First-principles data

C8H24FeN2Se10Sn4 (I-4) was studied in r²SCAN+rVV10, where its gap slope with pressure equals 12.4 meV/GPa, its calculated gap slope with log volume equals -0.18 eV, its calculated least direct gap slope with log volume equals -0.52 eV, its log moment slope with log volume equals 0.02 and its hydrostatic bulk modulus equals 14.7 GPa.
Within r²SCAN+rVV10, triclinic C13H13ClN4O7 (P-1) is found to have a nearest neighbours (O–Cl) of 1.44 Å.
rhombohedral FrCmTe2 (R-3m) was studied in r²SCAN+rVV10, where its sizes of spin moments (with spin-orbit coupling, Cm) equals 6.69 μB.
Within r²SCAN shifted to the HSE06 gap, orthorhombic NaGe3P3 (Pmc21) is found to have a refractive index at 589 nm (along a) of 3.49, a refractive index at 589 nm (along b) of 3.33 and a refractive index at 589 nm (along c) of 3.49.